Formula & Space group & System & Method & Remark & sum of Hf atomic spin populations [electrons] & sum of Mg atomic spin populations [electrons] & sum of O atomic spin populations [electrons] \\
\hline
hafnium oxide (HfO$_2$) & Pca2$_1$ & Mg–Mg defect pair ($\mathrm{Mg_{Hf}}$–$\mathrm{Mg_{Hf}}$), q = -1, S = 1/2, approximately C1 symmetry & PBEsol on HSE06 geometries & this charge is never the stable one; the electron may be partly the host's own & 0.00 & 0.01 & 0.99 \\